DFT results

DFT (LDA) gives a (100)-oriented surface of Cd2MgSe3 [I-4m2] (film thickness 6.4 Å) an electron affinity of 4.1 eV. hybrid DFT (HSE06) gives a (11-20)-oriented surface of AlBAs2 [R3m] (film thickness 3.7 Å) an electron affinity of 3.7 eV. DFT (PBE) gives the (100) surface of GaAlTeO6 [P-421m] (4.6 Å film) an electron affinity of 6.2 eV. HSE06@PBE gives a free-standing 2D crystal of gallium monosulfide [P-6m2] (1-layer-thick film) an electron affinity of 3.5 eV. hybrid DFT (HSE06) gives a (010)-oriented surface of ordered Hf0.5Ti0.5S2 [Cmmm] (film thickness 12.6 Å) an electron affinity of 6.0 eV. DFT (PBE) gives a (001)-oriented surface of sodium orthothiostannate [P-421c] (film thickness 10.5 Å) an electron affinity of 3.8 eV. DFT (PBEsol) predicts that the (11-20) surface of YAlO3 [R-3c] (10.6 Å film) has an electron affinity of 2.5 eV. optB88-vdW predicts that a free-standing 2D crystal of ordered MoS1.5Se0.5 [C2/m] (2 monolayers) has an electron affinity of 4.2 eV. In experiments on GaP (cubic, F-43m), the electron affinity is 3.8 eV. HSE06@PBE gives a (10-10)-oriented surface of hexagonal gallium monophosphide (film thickness 6.7 Å) an electron affinity of 3.5 eV. DFT (r2SCAN) gives the (11-20) surface of InBP2 [R3m] (7.3 Å film) an electron affinity of 4.4 eV. DFT (PBEsol) predicts that a (100)-oriented surface of alpha-plumbic oxide [Pbcn] (film thickness 7.6 Å) has an electron affinity of 7.3 eV. PBE0@PBE gives a (010)-oriented surface of HgP4 [P21/c] (film thickness 10.4 Å) an electron affinity of 3.8 eV. DFT (PBE) predicts that a (010)-oriented surface of Ga2Al2P3As [Cm] (film thickness 3.9 Å) has an electron affinity of 3.8 eV. hybrid DFT (HSE06) gives a free-standing 2D crystal of ordered InSe0.5S0.5 (remark: doubtful) an electron affinity of 3.9 eV. DFT (PBEsol) gives a (101)-oriented surface of LiCuS [P42/mmc] (film thickness 9.5 Å) an electron affinity of 2.7 eV. PBE+D3 predicts that a (0001)-oriented surface of α-quartz germanium oxide [P3221] (film thickness 7.6 Å) has an electron affinity of 5.7 eV. revPBE+D3(BJ) predicts that the (010) surface of Sr2CN2Cl2 [C2/m] (10.6 Å film) has an electron affinity of 1.3 eV. HSE06@PBE gives a (100)-oriented surface of ZrSi3O8 [Cmmm] (film thickness 9.1 Å) an electron affinity of 4.2 eV. DFT (PBE) predicts that a (010)-oriented surface of Zn4SSeTe2 [Cm] (film thickness 4.2 Å) has an electron affinity of 3.2 eV. DFT (PBE) predicts that a (110)-oriented surface of Cs2SnBr2I4 [Imm2] (film thickness 13.7 Å) has an electron affinity of 5.1 eV. DFT (PBEsol) predicts that the (11-20) surface of GaAl2N3 [P-3m1] (7.3 Å film) has an electron affinity of 4.4 eV. Experimentally, SnO2 (P42/mnm) has an electron affinity of 4.8 eV. DFT (PBE) predicts that a (0001)-oriented surface of tin(IV) oxide [P3221] (film thickness 8.3 Å) has an electron affinity of 5.5 eV. DFT (PBE) gives a (10-10)-oriented surface of wurtzite copper monochloride [P63mc] (film thickness 13.3 Å) an electron affinity of 4.2 eV. MS2 predicts that a (100)-oriented surface of anhydrite (anhydrous calcium sulfate) (film thickness 10.5 Å) has an electron affinity of 1.5 eV.